Simulation summary

Y₂AuGa₃ [P3m1, #156]
functional: DFT-r2SCAN
shear modulus: 53 GPa
Young's modulus: 133 GPa

CaTi₂SnO₆(0 1 1) surface [Amm2, #38]
functional: DFT-r2SCAN
remark: may be polar
surface energy: 1.08 J/m2

Zn₂InGaO₅(101̄0) surface [P6₃/mmc, #194]
functional: DFT-r2SCAN
ionization potential: 6.32 eV

BaMg₄Sn₂ [P4₂/mnm, #136]
functional: DFT-r2SCAN
magnetic moment: 0.00 μB/atom